| Compound | Space group | Theory | Bulk modulus K [GPa] |
|---|---|---|---|
| NiAuAg2 | R3m | MACE-MPA-0 (machine-learned potential) | 105 |